| Formula | Space group | System | Method | Vacuum work function [eV] |
|---|---|---|---|---|
| LaIrAl2 | R3m | (11-20) surface, 10.9 Å film | DFT-LDA | 3.97 |
| LaYNi4Sn2(11-20) | P-6m2 | 4.3 Å slab | r2SCAN meta-GGA | 3.22 |
| Rh2Zn4GeSi | P-6m2 | (11-20) surface, 10.2 Å film | DFT (PBEsol) | 4.79 |
| Co3Ag(11-20) | P-6m2 | 3.9 Å slab | HSE06 hybrid DFT | 4.10 |